First-principles data

- Hg3CdO4 (Pm-3m, cubic): DFT-r2SCAN (remark: doubtful: the cell and its end members may not have kept one structure) CdO–HgO mixing energy (Fm-3m endmembers as reference) 6.955 meV/atom
- Cd3HgO4 (Pm-3m): r²SCAN+SOC (remark: doubtful: it includes the strain energy of another functional's geometry) CdO–HgO mixing energy (Fm-3m endmembers as reference) 6.585 meV/atom